DFT results

Within HSE, FeHC5O4 (C2/m) is found to have a high-frequency relative permittivity of 3.72, a refraction index of 1.93, a linear birefringence of 0.489, an electronic zero-frequency reflectivity R(0) of 0.100 and an electronic contribution to the polarizability of 12.6 Å³ per formula unit.
Within r2SCAN+rVV10 and HSE06, Mg3MnSe4 (Pmn21) is found to have a maximum polar-mode LO frequency ωLO of 337 cm⁻¹.
AcTiAsO2 (Cmcm) was studied in r²SCAN, where its mean Ac on-site force constant equals 173 N/m, its mean Ti on-site force constant equals 175 N/m, its mean As on-site force constant equals 120 N/m and its mean O on-site force constant equals 147 N/m.
Holes in Ag5AsSe4 (P1) was studied in r2SCAN + SOC (remark: The undoped crystal's own electrons and holes change the coefficient by 10 μV/K or more up to 10¹⁸ per cm³ at 900 K, and the second set's often at heavier doping and lower temperature too. Those values hang on the gap, and on giving electrons and holes the same relaxation time. r2SCAN usually makes a gap too narrow. HSE06 gives these bands a gap of 1.52 eV), where its absolute Seebeck coefficient S(T = 900 K) at doping level N = 1e+18 cm⁻³ equals 522 μV/K, its absolute Seebeck coefficient S(T = 900 K) at doping level N = 1e+19 cm⁻³ equals 480 μV/K, its absolute Seebeck coefficient S(T = 900 K) at doping level N = 1e+20 cm⁻³ equals 286 μV/K and its absolute Seebeck coefficient S(T = 900 K) at doping level N = 1e+21 cm⁻³ equals 110 μV/K.
Within HSE06 + SOC, holes in Ba2SrWO6 (R-3) is found to have an absolute Seebeck coefficient S(T = 600 K) at doping level N = 1e+18 cm⁻³ of 847 μV/K, an absolute Seebeck coefficient S(T = 600 K) at doping level N = 1e+19 cm⁻³ of 649 μV/K, an absolute Seebeck coefficient S(T = 600 K) at doping level N = 1e+20 cm⁻³ of 450 μV/K and an absolute Seebeck coefficient S(T = 600 K) at doping level N = 1e+21 cm⁻³ of 250 μV/K.
Zn2GeSe4 (I-42m) was studied in r²SCAN, where its static dielectric constant κ equals 9.5.
Within r2SCAN+U, double perovskite Ba2NiMoO6 is found to have a root-mean-square displacement of Ba along one axis at 0 K of 0.035 Å, a root-mean-square displacement of Ni along one axis at 0 K of 0.040 Å, a root-mean-square displacement of Mo along one axis at 0 K of 0.030 Å and a root-mean-square displacement of O along one axis at 0 K of 0.057 Å.
Mg2NbN3 (C2/c) (at 600 K) was studied in r²SCAN, where its κ_lat equals 9.0 W/(m K), its isotopically pure κph equals 9.1 W/(m K), its lattice thermal conductivity at a grain size of 100 nm equals 6.0 W/(m K), its phonon thermal diffusivity Dph equals 2.9 mm²/s, its volumetric specific heat at constant volume equals 3.08 MJ/(m³ K) and its heat-capacity-weighted anharmonic linewidth (% of frequency) equals 3.1.